Task: estimate the GW (G0W0@PBE) result for a free-standing 2D crystal of GeBiSbTe4 (ε_biax = +2.4% in plane).
Answer: theoretical band gap 0.54 eV

Q: What does HSE06 give for Ga3Al5P6Sb2 (Cm, #8)?
A: The theoretical band gap is 1.12 eV.